First-principles data

near-interfacial V_O defect with one H atom added, a-La$_2$O$_3$ on a-SiO$_2$, at a depth of 6.1 Å in amorphous La$_2$O$_3$ from interface 1; HSE06 (remark: one site in one model; the passivant doesn't stay bonded at the defect; its depth differs with its charge; this method missed its lab check); isotropic hyperfine coupling constant A$_{iso}$ of the 139La nucleus with the most spin density, charge state +2: 363.3 MHz
O vacancy with 2 La in place of 2 Hf beside it near the interface of orthorhombic HfO2(100) on amorphous SiO2, located 0.7 Å inside the orthorhombic HfO$_2$ layer from interface 1; HSE06 (remark: one site in one model; this method missed its lab check); isotropic hyperfine coupling constant A$_{iso}$ of the 139La nucleus with the most spin density, charge state -1: 216.2 MHz